Computed values

[PBEsol] ordered Cd0.2Zn0.8O in No. 8, +1.6% (001) biaxial strain: energy difference ΔE with respect to the unstrained lattice = 2.247 meV/atom, mean in-plane normal stress in the tension-positive convention = 1.831 GPa
[Stillinger-Weber (force field)] Zn3S2Se in No. 156, +3.6% (0001) biaxial strain: energy difference ΔE with respect to the unstrained lattice = 22.03 meV/atom, mean in-plane normal stress in the tension-positive convention = 4.721 GPa